In2TeS in Pmn21, no. 31, (100) facet, film 8.4 angstroms in thickness
functional: PBEsol
mean distance to the nearest neighbour: 2.655 Å
distance between the film's outermost nuclei: 7.939 Å
shortest distance between two atoms: 2.492 Å

schiavinatoite (BNbO4), (110) facet, film 4.4 angstroms in thickness
functional: PBE
mean distance to the nearest neighbour: 1.585 Å
distance between the film's outermost nuclei: 4.013 Å
shortest distance between two atoms: 1.477 Å